DFT results

FeB-type TiSi (space group Pnma) by LDA → DOS within ~0.2 eV of E<sub>F</sub> 0.295 states/eV per atom
CuSn4 (space group Ccce), +2% biaxial strain in the (001) plane by r2SCAN (remark: doubtful) → DOS within ~0.2 eV of E<sub>F</sub> 0.410 states/eV per atom
Sr2SnNbO6 (space group P4/mmm), at 9 GPa by optB88-vdW → DOS within ~0.2 eV of E<sub>F</sub> 0.315 states/eV per atom
ordered Sn<sub>0.125</sub>Si<sub>0.875</sub> (space group P3m1), (0001) biaxial strain, ε = +2% by PBEsol → DOS within ~0.2 eV of E<sub>F</sub> 0.086 states/eV per atom, strain-induced change in total energy 9.658 meV atom⁻¹, ⟨σ<sub>∥</sub>⟩ (tension positive) 3.550 GPa
C11b Cr2Al (space group I4/mmm) by PBEsol → DOS within ~0.2 eV of E<sub>F</sub> 0.856 states/eV per atom, ⟨v<sub>F</sub>⟩ 2.732 10⁵ m/s
MoTi<sub>3</sub>Si<sub>3</sub>Ge (space group Pmm2), (100) biaxial strain, ε = +0.8% by PBEsol → DOS within ~0.2 eV of E<sub>F</sub> 0.598 states/eV per atom, strain-induced change in total energy 0.930 meV atom⁻¹, ⟨σ<sub>∥</sub>⟩ (tension positive) 1.583 GPa
In<sub>2</sub>Sc<sub>6</sub>CN (space group Fm-3m) by PBE → DOS within ~0.2 eV of E<sub>F</sub> 0.364 states/eV per atom
ordered Sn<sub>0.875</sub>Ge<sub>0.125</sub> (space group P-43m) by LDA → DOS within ~0.2 eV of E<sub>F</sub> 0.074 states/eV per atom
Nb<sub>2</sub>BiSbS<sub>4</sub> (space group P-3m1) by PBE → DOS within ~0.2 eV of E<sub>F</sub> 0.237 states/eV per atom
Au4PbGeP4 (space group Amm2) by r2SCAN → DOS within ~0.2 eV of E<sub>F</sub> 0.321 states/eV per atom
AgCa (space group Cmcm) by TPSS → DOS within ~0.2 eV of E<sub>F</sub> 0.582 states/eV per atom, ⟨v<sub>F</sub>⟩ 5.636 10⁵ m/s
BaHfFe2Si2 (barium hafnium iron silicide) (space group No. 99), (100) biaxial strain, ε = +0.8% by LDA → DOS within ~0.2 eV of E<sub>F</sub> 0.715 states/eV per atom, strain-induced change in total energy 0.989 meV atom⁻¹, ⟨σ<sub>∥</sub>⟩ (tension positive) 1.090 GPa
fcc Ta by PBEsol → DOS within ~0.2 eV of E<sub>F</sub> 1.209 states/eV per atom, ⟨v<sub>F</sub>⟩ 5.678 10⁵ m/s
Sb2TaNbTe8, sheet by PBEsol → DOS within ~0.2 eV of E<sub>F</sub> 0.588 states/eV per atom
CuIn (space group R-3m) by LDA+SOC → DOS within ~0.2 eV of E<sub>F</sub> 0.357 states/eV per atom
CoSc<sub>6</sub>Te<sub>2</sub> (space group P-62m) by PBE → DOS within ~0.2 eV of E<sub>F</sub> 1.235 states/eV per atom
MoZr<sub>2</sub>HfC<sub>2</sub>N<sub>2</sub> (space group Cm), (001) biaxial strain, ε = +1.5% by PBEsol → DOS within ~0.2 eV of E<sub>F</sub> 0.525 states/eV per atom, strain-induced change in total energy 5.986 meV atom⁻¹, ⟨σ<sub>∥</sub>⟩ (tension positive) 5.383 GPa
Pd<sub>3</sub>Pt<sub>3</sub>GeSi<sub>2</sub> (space group Amm2), +2.4% (001) biaxial strain, out-of-plane dimension fixed by PBEsol → DOS within ~0.2 eV of E<sub>F</sub> 0.209 states/eV per atom, strain-induced change in total energy 20.13 meV atom⁻¹, ⟨σ<sub>∥</sub>⟩ (tension positive) 9.034 GPa
Nb<sub>2</sub>ZrN<sub>3</sub> (space group P-3m1) by r2SCAN → DOS within ~0.2 eV of E<sub>F</sub> 0.399 states/eV per atom
CdSnSbBi (space group R3m) by PBE → DOS within ~0.2 eV of E<sub>F</sub> 0.527 states/eV per atom
Ti<sub>4</sub>TaC<sub>5</sub> (space group I4/mmm) by r2SCAN → DOS within ~0.2 eV of E<sub>F</sub> 0.203 states/eV per atom
Pd<sub>3</sub>Mg<sub>3</sub>As<sub>4</sub> (space group P-43m), fixed Mg<sub>3</sub>Cu<sub>3</sub>As<sub>4</sub> cell by revTPSS → DOS within ~0.2 eV of E<sub>F</sub> 0.480 states/eV per atom
rock-salt AgF (space group Fm-3m) by PBE+SOC (remark: doubtful) → DOS within ~0.2 eV of E<sub>F</sub> 0.191 states/eV per atom
NiPt<sub>2</sub>Fe (space group P4/mmm) by PBE (remark: doubtful) → DOS within ~0.2 eV of E<sub>F</sub> 0.862 states/eV per atom, ⟨v<sub>F</sub>⟩ 3.213 10⁵ m/s
PdTiSi<sub>2</sub> (space group Pmc2<sub>1</sub>) by PBE → DOS within ~0.2 eV of E<sub>F</sub> 0.425 states/eV per atom
Sn<sub>2</sub>CdPb<sub>2</sub>Te<sub>5</sub> (space group P4mm) by LDA (remark: doubtful) → DOS within ~0.2 eV of E<sub>F</sub> 0.306 states/eV per atom
VGeSi (space group Fdd2), [100] axis strained by +1.5%, remaining dimensions unchanged by PBEsol → DOS within ~0.2 eV of E<sub>F</sub> 0.665 states/eV per atom, strain-induced change in total energy 3.079 meV atom⁻¹, applied uniaxial stress (σ > 0 for tension) 4.753 GPa
Sn<sub>2</sub>CuAg<sub>5</sub> (space group Pm), under +2.25% shear between [001] and [010] by PBEsol → DOS within ~0.2 eV of E<sub>F</sub> 0.262 states/eV per atom, strain-induced change in total energy 0.923 meV atom⁻¹, shear component of the stress tensor 0.779 GPa
PtNi<sub>2</sub> (space group Immm) by PBEsol → DOS within ~0.2 eV of E<sub>F</sub> 1.497 states/eV per atom, ⟨v<sub>F</sub>⟩ 2.662 10⁵ m/s, spin polarisation of the electronic states near the Fermi level -68.20 %, maximum local spin moment 0.677 μ_B, direction-averaged Drude plasma frequency 6.287 eV, direction-averaged ρλ 5.155 10⁻¹⁶ Ω m²
MnFePt3Ni3 (space group P4mm) by WC → DOS within ~0.2 eV of E<sub>F</sub> 0.720 states/eV per atom, spin polarisation of the electronic states near the Fermi level -34.46 %, maximum local spin moment 3.451 μ_B
Hg (space group P6/mmm), uniaxial strain ∥ [0001]: +1.6% by PBE (remark: doubtful) → DOS within ~0.2 eV of E<sub>F</sub> 0.148 states/eV per atom
Ga<sub>6</sub>CuIr (space group P-6m2), pressurized to 4 GPa by vdW-DF → DOS within ~0.2 eV of E<sub>F</sub> 0.382 states/eV per atom